DFT results

With DD-PBE0 on HSE06 geometries, we obtain for a pair made of Ge substituting for Y and F substituting for O in C-type yttrium(III) oxide (charge -1, spin 1/2, on the Y site with 6 O at a mean 2.28 Å, about C1 symmetry) a spin population summed over all F atoms of 0.00 electrons, a spin population summed over all Ge atoms of 0.54 electrons, a spin population summed over all O atoms of 0.29 electrons and a spin population summed over all Y atoms of 0.16 electrons.
Calculations on a pair made of an interstitial F atom and a single vacancy in germanium (at the measured lattice, charge 0, spin 1/2, about Cs symmetry) with PBEsol on HSE06 geometries (remark: sensitive to the k-mesh) yield a spin population summed over all F atoms of 0.04 electrons and a spin population summed over all Ge atoms of 0.96 electrons.
Calculations on a pair made of La substituting for Zr and F substituting for O in ordered Hf₀.₅Zr₀.₅O₂ (Pc) (polar orthorhombic phase, Hf and Zr in alternate (001) planes, charge +1, spin 1/2, on the O site with 2 Hf and 1 Zr at a mean 2.11 Å, about C1 symmetry) with r2SCAN on HSE06 geometries (remark: a lower, rearranged state exists) yield a spin population summed over all F atoms of 0.00 electrons, a spin population summed over all Hf atoms of -0.01 electrons, a spin population summed over all La atoms of 0.03 electrons, a spin population summed over all O atoms of 0.99 electrons and a spin population summed over all Zr atoms of -0.02 electrons.
Calculations on a pair made of Sc substituting for Mg and F substituting for O in magnesium monoxide (charge +1, spin 1/2, about C2v symmetry) with PBEsol on HSE06 geometries yield a spin population summed over all F atoms of 0.04 electrons, a spin population summed over all Mg atoms of 0.23 electrons, a spin population summed over all O atoms of 0.23 electrons and a spin population summed over all Sc atoms of 0.50 electrons.